Task: estimate the rev-vdW-DF2 result for the reaction Rh(acac)(cod)* → Rh(cod)* + acac* on Rh(211) precovered with 7.3 CO per nm² (1.78 nm² cell, acac: acetylacetonate, cod: 1,5-cyclooctadiene) (remark: this method missed its lab check on clean surfaces' barriers; no saddle, and the path may rise further).
Answer: energy barrier of the proposed pathway from the adsorbed reactant 0.55 eV and apparent barrier along the proposed path, referenced to the gas-phase reactant -1.48 eV

Task: estimate the optB88-vdW//rev-vdW-DF2 result for the elementary step cyclo[C(CH₃)N(CH₃)SiHN(CH₃)]* → cyclo[C(CH₃)N(CH₃)SiN(CH₃)]* + H* on the Ni(111) surface (remark: the same calculation in rev-vdW-DF2 missed its lab check; the barrier may be far too high, as the top wasn't joined to the reactant; no saddle, as the path falls straight to the products).
Answer: energy barrier of the proposed pathway from the adsorbed reactant 0.34 eV

Q: What does optB88-vdW//rev-vdW-DF2 give for the reaction AlH* → Al* + H* on Pt(111) (remark: the same calculation in rev-vdW-DF2 missed its lab check; no saddle, as the path falls straight to the products)?
A: The energy barrier of the proposed pathway from the adsorbed reactant is 0.30 eV.

Q: What does RPBE//rev-vdW-DF2 give for the reaction SiH3Cl* → SiH2Cl* + H* on Si-terminated NbSi2(10-12) precovered with 9.1 Cl per nm² (1.53 nm² cell) (remark: the surface itself rearranges; the layer rearranges into a lower form than its reference; an adsorbed state may be short-lived; the layer has a lower arrangement that the search missed; counts from the reactant's rearranged layer; the top may be too high, as its layer is in a higher form than the reactant's; the search may have missed a lower arrangement of the layer; may include a further rebuilding of the surface; the barrier may be far too high, as the top wasn't joined to the reactant; no saddle, as the path falls straight to the products; the reactant is unbound in this method, so this means little)?
A: The energy barrier of the proposed pathway from the adsorbed reactant is 1.01 eV.

Task: estimate the rev-vdW-DF2 result for the reaction Si₃H₈* → SiH₃SiH₂* + SiH₃* on Si-terminated CoSi₂(111) precovered with 6.3 CH₂CHCH₂ per nm² (slab cell with a surface area of 1.12 nm²) (remark: this method missed its lab check on clean surfaces' barriers; the surface itself rearranges; the search may have missed a lower arrangement of the layer; no saddle, and the path may rise further).
Answer: energy barrier of the proposed pathway from the adsorbed reactant 2.87 eV and apparent barrier along the proposed path, referenced to the gas-phase reactant 2.42 eV

Q: What does r2SCAN+rVV10//rev-vdW-DF2 give for SiH₃CH₃* → SiH₂CH₃* + H* on the Ni-terminated (100) surface of δ-Ni₂Si (b < a < c setting) with 5.7 CO/nm² preadsorbed (slab cell with a surface area of 1.05 nm²) (remark: the same calculation in rev-vdW-DF2 missed its lab check on clean surfaces' barriers; the layer rearranges into a higher form than its reference, and a lower one may exist; no saddle was found on the path)?
A: The energy barrier of the proposed pathway from the adsorbed reactant is 0.04 eV, the height of the proposed path's energy maximum above the individually adsorbed products is 0.07 eV, the apparent barrier along the proposed path, referenced to the gas-phase reactant is -1.59 eV and the E_max(covered) − E_max(clean) along the proposed path, each referenced to the gas is 0.29 eV.

Q: What does rev-vdW-DF2 give for the reaction AlH3(N(CH3)3)* → AlH3* + N(CH3)3* on Al-terminated γ-TiAl(110) precovered with 6.6 I per nm² (slab cell with a surface area of 1.37 nm²) (remark: this method missed its lab check on clean surfaces' barriers; the layer rearranges into a higher form than its reference, and a lower one may exist; it may split as it lands; the surface itself rearranges; may include a further rebuilding of the surface; no saddle, and the path may rise further)?
A: The energy barrier of the proposed pathway from the adsorbed reactant is 1.08 eV.

Task: estimate the optB88-vdW//rev-vdW-DF2 result for Mo(CO)₂(NO)(a) → Mo(CO)₂(a) + NO(a) on the molybdenum (110) surface (remark: the same calculation in rev-vdW-DF2 missed its lab check; the barrier may be far too high, as the path may not begin at the reactant's lowest pose; no saddle, as the path falls straight to the products).
Answer: energy barrier of the proposed pathway from the adsorbed reactant 0.66 eV

Q: What does rev-vdW-DF2 give for the reaction MoO2Br* → MoO2* + Br* on Mo/Si-terminated tetragonal MoSi2(110) (remark: this method missed its lab check; no saddle, and the path may rise further)?
A: The energy barrier of the proposed pathway from the adsorbed reactant is 0.15 eV.

Q: What does optB88-vdW//rev-vdW-DF2 give for the cleavage of one Br atom from adsorbed SiH₂Br to form SiH₂* and Br* on the Sc/Si termination of ScSi(010) (axes chosen so that c < a < b) (remark: the same calculation in rev-vdW-DF2 missed its lab check; a bond is so stretched that an adsorbate may be little more than its pieces; no saddle was found on the path)?
A: The energy barrier of the proposed pathway from the adsorbed reactant is 0.00 eV.

Task: estimate the RPBE//rev-vdW-DF2 result for the reaction O3* → O2* + O* on Ir(211) precovered with 9.1 O per nm² (1.09 nm² cell) (remark: the layer rearranges into a higher form than its reference, and a lower one may exist; an adsorbed state may be short-lived; it may split as it lands; the layer has a lower arrangement that the search missed; the search may have missed a lower arrangement of the layer; no saddle, as the path falls straight to the products).
Answer: energy barrier of the proposed pathway from the adsorbed reactant 0.17 eV